DFT results

[GGA-PBEsol] HfO8Ti2Zr (space group Cm, #8), neutral titanium vacancy defect (site 1 of 2), supercell of 36 atoms: computed widest gap in the density of states around E_F = 2.050 eV, computed energy gap between occupied and unoccupied states = 0.123 eV
[GGA-PBEsol] GeLu2O7Si (space group Cm, #8) (remark: doubtful): harmonic mean of the directional hole effective masses = 3.058 m_e